formula, symmetry, case, method, remark, result
monoclinic Sc3Zr2Co2(001) slab, "C2/m, No. 12", 14.9 Å thick film, HSE06, doubtful: it includes the strain energy of another functional's geometry, surface formation energy 1.60 J/m^2
monoclinic BaSr3Zn2, "C2/m, No. 12", "neutral vacant Zn site (Va_Zn) (site 1 of 2), 36 atoms per supercell, pure elements as reference", HSE06, doubtful: it includes the strain energy of another functional's geometry, E_f 0.57 eV
tetragonal BaAu2O2, "I41/amd, No. 141", "neutral vacant Au site (Va_Au), 30-atom simulation cell", r2SCAN, -, mean outward relaxation of the nearest neighbours around the defect 0.273 Å; maximum host-atom displacement Δr_max 0.614 Å
orthorhombic triiron aluminide, "Immm, No. 71", -, PET-OMat-S (machine-learned potential), -, volume per atom 11.7 Å^3/atom